Computed values

optB88-vdW//r2SCAN+rVV10 run on a-HfO2 with an OH site density of 6.7 sites/nm², (dimethylamino)trimethylsilane adsorbed, surface cell area 1.19 nm² (remark: not checked against measurements; one patch of a glass that a learned potential made) finished: adsorption energy for molecular (undissociated) adsorption, negative if favorable = -1.18 eV
optB88-vdW//r2SCAN+rVV10 run on clean TiN (100) facet, trichloro(propyl)silane adsorbed, surface cell area 1.16 nm² (remark: not checked against measurements) finished: adsorption energy for molecular (undissociated) adsorption, negative if favorable = -1.82 eV
optB88-vdW//r2SCAN+rVV10 run on methylated a-SiO2 (SiOCH model) with 2.8 Si-CH3 and 1.4 OH per nm², (tert-butyl)phosphine adsorbed, surface cell area 1.45 nm² (remark: not checked against measurements; one patch of a glass that a learned potential made; the slab may have a lower form) finished: adsorption energy for molecular (undissociated) adsorption, negative if favorable = -0.82 eV
optB88-vdW//r2SCAN+rVV10 run on amorphous Si3N4 surface with 4.3 NH2 nm⁻² and 4.3 NH nm⁻², Mo(CO)6 adsorbed on a full inhibitor layer of benzenethiol (bound by PhSH + NH2* → C6H5S* + NH3; 3.4 per nm²), less one molecule per cell,, surface cell area 1.16 nm² (remark: not checked against measurements; one patch of a glass that a learned potential made; the slab has a lower form) finished: adsorption energy for molecular (undissociated) adsorption, negative if favorable = -0.67 eV
r2SCAN+rVV10 run on amorphous Al2O3 with 7.2 OH per nm², tricarbonyl(cycloheptatriene)molybdenum adsorbed on a full inhibitor layer of butylphosphonic acid (bound by BuPO3H2 + OH* → PC4H10O3* + H2O; 5.4 per nm²), less one molecule per cell,, 1.11 nm² cell (remark: not checked against measurements; one patch of a glass that a learned potential made; the reference layer relaxed to a lower form; the slab has a lower form) finished: adsorption energy for molecular (undissociated) adsorption, negative if favorable = -0.76 eV
RPBE//r2SCAN+rVV10 run on bare Ru(0001), triisobutylaluminium adsorbed, 1.57 nm² cell (remark: not checked against measurements) finished: adsorption energy for molecular (undissociated) adsorption, negative if favorable = 0.27 eV
rev-vdW-DF2//r2SCAN+rVV10 run on bare copper(111), bis(cyclopentadienyl)ruthenium adsorbed on a full inhibitor layer of butylphosphonic acid (bound by BuPO3H2 → PC4H10O3* + ½ H2; 5.4 per nm²), surface cell area 1.48 nm² (remark: not checked against measurements) finished: adsorption energy for molecular (undissociated) adsorption, negative if favorable = -0.39 eV
r2SCAN+rVV10 run on amorphous Si2N2O surface terminated with 1.7 NH2, 3.4 OH and 3.4 NH groups per nm², GeCl4 adsorbed, surface cell area 1.18 nm² (remark: not checked against measurements; includes a surface proton's move; one patch of a glass that a learned potential made; the slab has a lower form) finished: adsorption energy for molecular (undissociated) adsorption, negative if favorable = -0.75 eV
r2SCAN+rVV10 run on bare Mo(110), Mo(CO)6 adsorbed on a full inhibitor layer of C6H6 (bound by C6H6 → C6H5* + ½ H2; 2.6 per nm²), less one molecule per cell,, 1.54 nm² cell (remark: not checked against measurements; the adsorbed molecule has taken so much charge that it has all but reacted) finished: adsorption energy for molecular (undissociated) adsorption, negative if favorable = -4.88 eV
r2SCAN+rVV10 run on bare C54-TiSi2(001) slab, MoO2Cl2 adsorbed on a full inhibitor layer of aniline (bound by aniline → C6H6N* + H*; 4.5 per nm²), surface cell area 1.57 nm² (remark: not checked against measurements; it binds more strongly between the inhibitors; the slab has a lower form) finished: adsorption energy for molecular (undissociated) adsorption, negative if favorable = -0.37 eV
HSE06-D3(BJ)//r2SCAN+rVV10 run on H-terminated Si(110) (one H per top-layer Si atom), B2H6 adsorbed, surface cell area 1.25 nm² (remark: not checked against measurements) finished: adsorption energy for molecular (undissociated) adsorption, negative if favorable = -0.23 eV
optB88-vdW//r2SCAN+rVV10 run on bare Co(0001), MoO2Cl2 adsorbed on a full inhibitor layer of 3-hexyne (bound by hexyne → C6H9* + ½ H2; 3.4 per nm²), 1.47 nm² cell (remark: not checked against measurements) finished: adsorption energy for molecular (undissociated) adsorption, negative if favorable = -0.48 eV
optB88-vdW//r2SCAN+rVV10 run on OH-covered wurtzite CoO(0001) (5.7 bridging OH/nm²) as a model for the native oxide on Co, HfCl4 adsorbed on a full inhibitor layer of acetic acid (bound by AcOH + OH* → C2H3O2* + H2O; 5.7 per nm²), surface cell area 1.40 nm² (remark: not checked against measurements; includes a rearrangement of the surface; this method nearly closes the oxide's gap) finished: adsorption energy for molecular (undissociated) adsorption, negative if favorable = -0.52 eV
optB88-vdW//r2SCAN+rVV10 run on bare tungsten(110), dicarbonyl(methylcyclopentadienyl)(nitrosyl)molybdenum adsorbed on a full inhibitor layer of (dimethylamino)trimethylsilane (bound by SiMe3(NMe2) → SiC5H14N* + ½ H2; 2.0 per nm²), less one molecule per cell,, surface cell area 1.48 nm² (remark: not checked against measurements) finished: adsorption energy for molecular (undissociated) adsorption, negative if favorable = -5.54 eV
rev-vdW-DF2//r2SCAN+rVV10 run on a-TiO2 with an OH site density of 4.1 sites/nm², (1,3-cyclohexadiene)(p-cymene)ruthenium adsorbed, surface cell area 1.46 nm² (remark: not checked against measurements; one patch of a glass that a learned potential made) finished: adsorption energy for molecular (undissociated) adsorption, negative if favorable = -1.13 eV
ωB97M-V//r2SCAN+rVV10 run on a-Ta2O5 with an OH site density of 4.7 sites/nm², tricarbonyl(cycloheptatriene)molybdenum adsorbed, surface cell area 1.27 nm² (remark: not checked against measurements; one patch of a glass that a learned potential made; the slab has a lower form) finished: adsorption energy for molecular (undissociated) adsorption, negative if favorable = -1.43 eV